cristobalite-like boron phosphate, neutral antisite P on the B sublattice (P_B), 30 atoms per supercell, pure elements as reference; GGA-PBEsol; formation energy 5.18 eV